Sr2ZrSnO6 (space group Fm-3m, No. 225); rSCAN; calculated direct gap Eg,dir: 4.967 eV
anti-Ruddlesden–Popper Ba4As2O (space group I4/mmm, No. 139), (100) plane strained biaxially by +2.4%; HSE06@PBE; calculated direct gap Eg,dir: 1.251 eV
ZrCl4 (space group P2/c, No. 13), (010) plane strained biaxially by +2.4%; PBE+D3(BJ); calculated direct gap Eg,dir: 3.617 eV
LaYScBiO6 (space group Pm); DFT (PBEsol); calculated direct gap Eg,dir: 1.992 eV
LiAlO2 (space group P41212), -0.5% biaxial strain in the (001) plane; DFT (r2SCAN); calculated direct gap Eg,dir: 5.466 eV
GaBAs2 (space group R3m, No. 160), under an applied pressure of 6 GPa; PW91; calculated direct gap Eg,dir: 0.324 eV
MgZn3Se4 (space group Cm); vdW-DF2; calculated direct gap Eg,dir: 1.047 eV
WSSe, sheet, +1.6% biaxial strain in its plane; LAK; calculated direct gap Eg,dir: 1.589 eV